First-principles data

ordered W0.5Mo0.5STe in #10, 2D form, 3 monolayers by optB88-vdW -> calculated smallest valence-to-conduction band gap at the same k-point 1.236 eV
Sr2AgBi in #225, (110) surface, 11.2 Å thin film by HSE12s -> calculated smallest valence-to-conduction band gap at the same k-point 0.460 eV
BeHgS2 in #33, (100) surface, 6.4 Å thin film by DFT-PBEsol -> calculated smallest valence-to-conduction band gap at the same k-point 1.988 eV
PtSbAs in P213 by GW (G₀W₀@r2SCAN) -> calculated smallest valence-to-conduction band gap at the same k-point 0.960 eV
Ga4BAs4Sb in #160, (11-20) surface, 5.9 Å thin film by HISS -> calculated smallest valence-to-conduction band gap at the same k-point 0.922 eV
BaGaAl in #129, (100) surface, 4.4 Å thin film by DFT-HSE06 -> calculated smallest valence-to-conduction band gap at the same k-point 0.490 eV
ordered PtSe1.4Te0.6 in #8, 2D form, layer count 1 by mBEEF -> calculated smallest valence-to-conduction band gap at the same k-point 1.132 eV
K2CaBr4, (100) film, about 12 Å thick (on the ordered crystal's own axes), with Cl for the outermost Br by DFT-HSE06 -> calculated smallest valence-to-conduction band gap at the same k-point 5.334 eV